Q: What does LAK on r²SCAN+rVV10 geometries give for technetium-doped 2H-WSe2 (P63/mmc) at a doping level of 6.7×10²⁰ atoms/cm³ (4.17% W-site substitution) (bulk layered material, dopants in the neutral charge state, periodically repeated, pristine-host r2SCAN+rVV10 cell, C2v (mm2) point symmetry at the dopant site, without SOC) (remark: not checked against measurements; another form is close in energy, and other methods may prefer it)?
A: The mean energy of the lowest Tc d resonance in the majority spin channel of the conduction band relative to the VBM is 1.41 eV, the Ed,min − EV for the lowest majority-spin Tc d level in the conduction band is 1.33 eV, the E_top − E_VBM of the lowest majority-spin Tc d resonance in the conduction band is 1.55 eV, the occupancy of the lowest majority-spin Tc d level in the conduction band is 0.0 % and the percentage of the lowest majority-spin Tc d level in the conduction band residing on Tc is 29 %.